First-principles data

Calculations on an Ir-for-Hf substitution in m-HfO2 (charge +2, spin 3/2, about C1 symmetry, nucleus: Hf with 7 O at 2.03 to 2.23 Å, 3.21 Å from the atom with the most spin) with HSE06 (remark: hardly checked against measurements for such a metal; the ground state is unsure; the isotropic part lacks core polarization) yield an isotropic ¹⁷⁷Hf hyperfine coupling a of 6.20 MHz and an axial ¹⁷⁷Hf hyperfine coupling b (A∥ = a + 2b) of 0.88 MHz.